| Compound | Symmetry | Case | Theory | Remark | Result |
|---|---|---|---|---|---|
| Pca2₁ ZrO<sub>2</sub> with 6.25% Gd on cation sites, compensated by vacancies on 1.56% of O sites | - | clamped to the polar phase's (001) plane at -2% biaxial strain, in its own lowest orientation, one quasi-random Zr30Gd2O63 cell | HSE06 on r2SCAN+rVV10 geometries | not checked against measurements | energy above the polar Pca2_1 film -22.5 meV per formula unit |
| single Mo adatom on a pseudomorphic Mo monolayer on Ru(0001) | - | - | transition-state theory on PBEsol with r2SCAN+rVV10's prefactor | not checked against measurements; the added element's arrangement is assumed | surface-diffusion hop rate per path, lowest-barrier direction, 25 °C 5.2e+06 s⁻¹; surface-diffusion hop rate per path, lowest-barrier direction, 100 °C 7.3e+07 s⁻¹; surface-diffusion hop rate per path, lowest-barrier direction, 250 °C 1.5e+09 s⁻¹; surface-diffusion hop rate per path, lowest-barrier direction, 400 °C 7.9e+09 s⁻¹ |
| amorphous In-Zn oxide (In:Zn = 1:5) | - | O atom (bonded to 1 In and 3 Zn at 1.90 to 2.30 Å), defect-free, quenched sample 1 | r2SCAN with semicore states | such values missed their lab check; a learned potential made the glass | nuclear quadrupole coupling constant C_Q of ¹⁷O -2.03 MHz |
| W impurity at the bcc-Mo Σ11(113)[1-10] STGB | - | substituting for Mo 2.7 Å from the boundary plane, one solute atom per 0.99 nm² | r²SCAN | this method missed its lab check | dopant or impurity segregation energy, bulk Mo substitutional site as zero (negative if trapped) 0.03 eV |
| aqueous conversion of [WO(C6H4O2)(OH)2(H2O)] (distorted octahedral, singlet, ligand bound by 2 phenolic O) to [WO(C6H4O2)(OH)2] (square pyramidal, singlet, ligand bound by 2 phenolic O) | - | balanced by liquid water; ligand, in any protonation state: catecholate | r2SCAN-D4/SMD//B3LYP-D4 with no outer waters | not checked against measurements | standard Gibbs energy change at 25 °C 16.9 kJ mol⁻¹ |
| gaseous AsHMe | - | name: hydrido(methyl)arsenic | ωB97M-V//ωB97X-D3(BJ) | not checked against measurements | vertical IE 8.51 eV; E(neutral) − E(anion) with both at the neutral equilibrium geometry 0.82 eV; electron affinity E(optimized neutral) − E(optimized anion) 0.88 eV; anion vertical electron detachment energy (VEDE) 0.89 eV |
| aqueous cleavage of the Si-O bond of Si(OH)2-O in the ring Si(OH)2O(Si(OH)2O)2 (a cluster model of strained SiO2) by HF2⁻ | - | 3 further explicit waters, etchant at 1 mol/L, associative path | ωB97M-V/C-PCM//B3LYP-D4 | this method missed its lab check | Gibbs free energy barrier at 25 °C (largest rise from the reactants or any preceding minimum) 48.4 kJ mol⁻¹; log10(k<sub>Eyring</sub>/s⁻¹) per bond at 25 °C with 1 mol/L etchant 4.3 |
| Ga<sub>3</sub>Co | P4<sub>2</sub>/mnm | r2SCAN structure | r²SCAN | - | G/A (ballistic) across (001) 0.239 ×10¹⁵ S/m²; G/A (ballistic) across (100) 0.219 ×10¹⁵ S/m²; G/A (ballistic) across (110) 0.205 ×10¹⁵ S/m²; G/A (ballistic) across (101) 0.216 ×10¹⁵ S/m²; G/A (ballistic) across (111) 0.218 ×10¹⁵ S/m² |
| breakdown of C<sub>2</sub>H<sub>5</sub> already adsorbed on Al/Sc-terminated Al<sub>3</sub>Sc(111) into CH<sub>3</sub>* and CH<sub>2</sub>* | - | - | harmonic transition-state theory on r2SCAN+rVV10//rev-vdW-DF2 | the same calculation in rev-vdW-DF2 missed its lab check on barriers | log10 of the forward rate coefficient in s⁻¹ at 200 °C -6.3; log10 of the forward rate coefficient in s⁻¹ at 300 °C -2.9; log10 of the forward rate coefficient in s⁻¹ at 400 °C -0.4; log10 k<sub>b</sub> (s⁻¹ per site, unit coverages) at 300 °C -6.6 |
| amorphous Ta2O5 with 4.7 OH per nm² | - | reaction [C4H9S]* + Ru(EtCp)2 → EtCp* + [C4H9S]Ru(EtCp) (Ru(EtCp)2 = bis(ethylcyclopentadienyl)ruthenium) at a full inhibitor layer of butanethiol (bound by BuSH + OH* → C4H9S* + H2O; 3.1 per nm²), 1.27 nm² cell, gas at 10 Pa | transition-state theory on optB88-vdW//r2SCAN+rVV10 | not checked against measurements; from a constrained structure, not a true saddle; one patch of a glass that a learned potential made; the separated products may be too high; the slab has a lower form; with estimated vibrations | log10 of the net rate per site in s⁻¹ at 150 °C, for this reaction in the absence of competing ones -25.1; log10 of the net rate per site in s⁻¹ at 250 °C, for this reaction in the absence of competing ones -20.8; log10 of the net rate per site in s⁻¹ at 350 °C, for this reaction in the absence of competing ones -17.8 |
| gas-phase reaction Al(CH3CH(CH2)CH3)2Cp → Al(CH3CH(CH2)CH3)Cp + CH3CH(CH2)CH3 | - | - | a collision-limit estimate on CCSD(T)//PBE0-D3(BJ) with Lindemann falloff | not checked against measurements | upper bound on the rate constant as log10(k/s⁻¹), 300 °C, 100 Pa N<sub>2</sub> -7.6 |
| rutile magnesium fluoride | P4<sub>2</sub>/mnm | magnesium-site gallium | DD-RSH-CAM | - | Ga–F nearest-neighbour bond length for charge +1 1.88 Å; Ga displacement from the ideal lattice site, charge state +1 0.00 Å; Ga–F nearest-neighbour bond length for charge -1 2.28 Å; Ga displacement from the ideal lattice site, charge state -1 0.04 Å |